First-principles data

Task: estimate the GGA-PBE result for Co₈Fe₄Ga₃Si [R3̄m, no. 166].
Answer: volume 12 Å³ per atom

Task: estimate the GGA-PBE result for Hf4ZnSi [I422] (+1% uniaxial strain along [110]).
Answer: mean transverse strain -0.287 %

Q: What does GGA-PBE give for Sn3Ge3N8 [R3]?
A: The electron effective mass is 0.12 electron masses.

Q: What does GW (G0W0@PBE) give for monoclinic NaOH [P21/m] (+1.5% uniaxial strain along [010])?
A: The theoretical band gap is 5.9 eV.

Task: estimate the GGA-PBE result for Co₁₂Mo₂NbTa [P6̄m2, no. 187] ((0001) biaxial strain, ε = +0.5%).
Answer: strain normal to the (0001) plane -0.312 %

Task: estimate the GGA-PBEsol result for CdNiPb₈ [C222, no. 21].
Answer: density of states within about 0.2 eV of the Fermi level 0.530 states/eV per atom

Task: estimate the PBE+D3(BJ) result for W3MoS2Te6 [Pm] (-1% biaxial strain in the (001) plane).
Answer: density of states within about 0.4 eV of the Fermi level 0.297 states/eV per atom, energy relative to the unstrained cell 2.448 meV/atom and mean in-plane stress, positive in tension -1.724 GPa

Q: What does LAK give for Al₃AsGa₃N₅ [Cm, no. 8] ((010) biaxial strain, ε = -1%)?
A: The theoretical band gap is 0.0 eV.

Task: estimate the MS2 result for GaIn₃O₆ [R3, no. 146] (remark: doubtful: it includes the strain energy of another functional's geometry).
Answer: formation energy -1.7 eV per atom

Task: estimate the r²SCAN result for BrTa₂ [C2/m, no. 12].
Answer: density 12.61 g/cm³, mean distance to the nearest neighbour 2.681 Å, lattice constant a 5.174 Å, lattice constant b 3.427 Å, lattice constant c 6.590 Å and β of the conventional cell 95.22 °

Task: estimate the GGA-PBE result for CuRu [C2/m, no. 12] (at the lattice parameters of NiCu).
Answer: density of states within about 0.2 eV of the Fermi level 0.732 states/eV per atom and mean Fermi velocity 3.589 10⁵ m/s

Task: estimate the GGA-PBEsol result for alpha-GeTe [R3m] (-0.5% biaxial strain in the (11-20) plane).
Answer: theoretical smallest direct gap 0.490 eV

Task: estimate the PET-OMat-S (machine-learned potential) result for Pt2GaAl2 [P3m1].
Answer: formation energy -0.9 eV per atom

Task: estimate the GGA-PBEsol result for Br₂CuLi [Pmn2₁, no. 31] (at the lattice parameters of LiCuCl₂) (remark: without LO-TO splitting).
Answer: highest zone-center phonon 333 cm⁻¹

Q: What does GGA-PBE give for CTiW [Pna2₁, no. 33] (at the lattice parameters of WMoC)?
A: The density of states within about 0.4 eV of the Fermi level is 0.444 states/eV per atom.

Q: What does PET-MAD-S 1.6 (machine-learned potential) give for AsAuK₂ [Cmcm, no. 63] ((001) biaxial strain, ε = -2%)?
A: The volume is 29 Å³ per atom.